DFT results

1. As_Ga near the HfO₂/GaAs(110) interface, 1.1 Å into the GaAs from interface 2, the lower (110) face of GaAs against HfO2, at a site bonded to 3 As + 1 O: r²SCAN (remark: one site in one model; one charge is only metastable; the same calculation in HSE06 missed its lab check) thermodynamic charge-state transition energy (+2/+1) from the valence band top of GaAs -0.12 eV, thermodynamic charge-state transition energy (+2/0) from the valence band top of GaAs -0.23 eV, thermodynamic charge-state transition energy (+1/0) from the valence band top of GaAs -0.34 eV